{"formula": "rhombohedral Ge2 Mg1 O6 Zn1", "sg": "R3, No. 146", "xc": "PBE", "remark": "doubtful: it includes the strain energy of another functional's geometry", "ΔH_f [eV/atom]": -1.8}
{"formula": "Pt2Si3", "sg": "P63/mmc", "xc": "PW91", "remark": "doubtful: it includes the strain energy of another functional's geometry", "ΔH_f [eV/atom]": -0.5}
{"formula": "tetragonal Ni4 Pt1 Ru1 Si6", "sg": "I-42m, No. 121", "xc": "LDA", "ΔH_f [eV/atom]": -0.4}
{"formula": "CoPtNi", "sg": "Imm2", "xc": "PBEsol", "ΔH_f [eV/atom]": -0.1}
{"formula": "triclinic Nb3 S8 Se8 W5", "sg": "P1, No. 1", "xc": "PBE+D3(BJ)", "ΔH_f [eV/atom]": -0.9}
{"formula": "monoclinic Br1 C2 I1 Y2", "sg": "Cm, No. 8", "case": "isolated sheet, 1 layer", "xc": "LDA", "remark": "doubtful: it includes the strain energy of another functional's geometry", "ΔH_f [eV/atom]": -1.2}
{"formula": "monoclinic Al1 Ga1 O3", "sg": "Cc, No. 9", "xc": "r²SCAN+rVV10", "remark": "doubtful: it includes the strain energy of another functional's geometry", "ΔH_f [eV/atom]": -2.6}
{"formula": "S1 Sb2 Se2", "case": "isolated sheet", "xc": "r2SCAN", "remark": "doubtful: it includes the strain energy of another functional's geometry", "ΔH_f [eV/atom]": -0.2}
{"formula": "monoclinic ordered Ge0.75Si0.25O2", "sg": "P2/m, No. 10", "xc": "BLYP", "remark": "doubtful: it includes the strain energy of another functional's geometry", "ΔH_f [eV/atom]": -1.8}
{"formula": "PdPtGe", "sg": "Pm", "xc": "PBE", "remark": "doubtful: it includes the strain energy of another functional's geometry", "ΔH_f [eV/atom]": -0.4}
{"formula": "orthorhombic Cd1 Ga1 In1 Se4", "sg": "P222, No. 16", "xc": "MACE-MPA-0 (machine-learned potential)", "ΔH_f [eV/atom]": -0.6}
{"formula": "rhombohedral Ge1 Sb2 Se1 Te3", "sg": "R3m, No. 160", "case": "isolated sheet, 1 layer", "xc": "MACE-MPA-0 (machine-learned potential)", "remark": "doubtful: it includes the strain energy of another functional's geometry", "ΔH_f [eV/atom]": -0.2}
{"formula": "orthorhombic La1 Lu1 Te6", "sg": "Amm2, No. 38", "xc": "PBE+D3(BJ)", "ΔH_f [eV/atom]": -1.0}
{"formula": "monoclinic Ge3 Ni4 Si1 Ti4", "sg": "Pm, No. 6", "xc": "PBE", "ΔH_f [eV/atom]": -0.7}
{"formula": "monoclinic Al3 In5 N4 P4", "sg": "Cm, No. 8", "xc": "SevenNet-l3i5 (machine-learned potential)", "ΔH_f [eV/atom]": -0.2}
{"formula": "vacancy-ordered double perovskite Rb2TiCl6", "xc": "PBEsol", "ΔH_f [eV/atom]": -1.9, "observed": "formation enthalpy = -1767 kJ/mol, or -2.035 eV/atom"}